Calculated properties

Compound & System & Method & Remark & Result \\
\hline
(0001) face of alpha-quartz SiO$_{2}$ bearing 9.7 fluorine atoms per square nanometer & etch step (*O)2SiF2 + COF2(g) → (*O)SiF3 + *OCOF (COF2 breaking the Si-O back bond), simulation cell of 1.44 nm² & transition-state theory on HSE06-D3(BJ)//r2SCAN+rVV10 with a ωB97M-V cluster correction & r2SCAN+rVV10 missed its lab check on barriers & log10 reaction rate (s⁻¹ per free site, from gas, 1 Torr, 25 °C) -36.9; log10 reaction rate (s⁻¹ per free site, from gas, 1 Torr, 250 °C) -21.0; log10 reaction rate (s⁻¹ per free site, from gas, 1 Torr, 600 °C) -12.3; log₁₀ of the surface reaction rate constant k (s⁻¹) from the adsorbed state at 25 °C -29.3; log₁₀ of the surface reaction rate constant k (s⁻¹) from the adsorbed state at 250 °C -12.2 \\
H-covered Si(001)-2×1 with rebonded SB steps & reaction Si3H8(g) + H* → Si2H5* + SiH4(g) (exchange with a surface group; the molecule's Si atom gives one of its own H atoms to the leaving group, and takes the surface's) at a surface Si atom that is rebonded to a step, 4.73 nm² cell & transition-state theory on ωB97M-V//r2SCAN+rVV10 & not checked against measurements & base-10 logarithm of the per-site rate (s⁻¹, per free site) of barrier crossing from the gas at 1 Torr and 400 °C -7.8; base-10 logarithm of the per-site rate (s⁻¹, per free site) of barrier crossing from the gas at 1 Torr and 600 °C -5.7; base-10 logarithm of the per-site rate (s⁻¹, per free site) of barrier crossing from the gas at 1 Torr and 800 °C -4.3; base-10 logarithm of the per-site rate (s⁻¹, per free site) of barrier crossing from the gas at 1 Torr and 1000 °C -3.3; log10 k (s⁻¹) for barrier crossing from the adsorbed state, 400 °C -0.5; log10 k (s⁻¹) for barrier crossing from the adsorbed state, 600 °C 2.4 \\